Simulation summary

We ran DFT-r2SCAN on the Ti3Ni/a-Al2O3 interface (remark: a learned potential made the glass) and found that its work function of the parted electrode is 3.556 eV and its unrelaxed work of separation is 3.816 J/m².
We ran dielectric-dependent PBE0 on a film of a-Ta0.7Al0.3O1.89N0.21 on 4H-SiC (remark: a learned potential made the glass) and found that its computed insulator gap is 5.265 eV.
We ran r2SCAN+rVV10 on a Ta2C(10-10)/Ti5Si4(001) stack and found that its work of separation is 5.29 J/m², its shortest distance across is 1.87 Å and its contact potential is -0.23 eV.
When 6H-SiC(000-1) with a NbIr3 overlayer is calculated with r2SCAN with HSE06 band edges (remark: this method failed its lab check), the electron barrier is 0.48 eV and the hole barrier is 2.43 eV.
When KN3(100) grown on Al4C3(0001) is calculated with r2SCAN+rVV10 with HSE06 band edges, the valence offset (film less substrate) is -2.80 eV and the conduction offset (film less substrate) is 0.57 eV.
When orthorhombic BiVO4(010) grown on ferroelectric orthorhombic HfO2(100) is calculated with r2SCAN+rVV10 with HSE06 band edges, the valence offset (film less substrate) is -0.02 eV and the conduction offset (film less substrate) is -2.51 eV.
When a NbP(103)/MgTiO3(10-14) stack is calculated with r2SCAN+rVV10 (remark: this method failed a lab check: work of separation), the work of separation is 1.07 J/m².
When cubic GaN(110) grown on AlInP2(112) [zincblende (110)] is calculated with r2SCAN+rVV10 with HSE06 band edges, the valence offset (film less substrate) is -1.26 eV and the conduction offset (film less substrate) is -0.44 eV.
We ran r2SCAN+rVV10 on Fe(110) bonded to polar orthorhombic hafnia-type HfO2(100) and found that its spacing is 1.48 Å.
When I4/mcm SrS2(112) on R-3m NiCl2(0001) is calculated with r2SCAN+rVV10 with HSE06 band edges, the valence offset (film less substrate) is 2.74 eV and the conduction offset (film less substrate) is 0.89 eV.
We ran DFT-HSE06 on MoSi2(001)/Si(110) contact with Sn dopant atoms on interfacial Si sites (at a coverage of 1.59 × 10¹⁴ atoms cm⁻²) (remark: an idealized interface; the same calculation in r2SCAN failed its lab check) and found that its electron barrier is 0.62 eV and its hole barrier is 0.53 eV.
When AgI(110) grown on ZnSnSb2(110) is calculated with DFT-HSE06 (remark: not checked against measurements), the valence offset (film less substrate) is -1.19 eV and the conduction offset (film less substrate) is 0.72 eV.
We ran DFT-r2SCAN on Si(111) with a RhGa overlayer and found that its interface energy is 0.40 J/m².
When a film of a-Al0.6Zr0.4O1.46N0.16 on GaN is calculated with DFT-r2SCAN (remark: a learned potential made the glass), the insulator density is 4.093 g/cm³ and the insulator's optical permittivity is 3.715.
When the crystalline AlOs/a-Al2O3 interface, interfacial oxygen 7 nm⁻² is calculated with r2SCAN with HSE06 band edges (remark: a learned potential made the glass; doubtful), the hole barrier is 3.965 eV.
We ran DFT-r2SCAN on the crystalline Nb3TaN4/a-HfO2 interface, interfacial oxygen 2 nm⁻² (remark: a learned potential made the glass; this method failed its lab check) and found that its effective work function is 4.360 eV.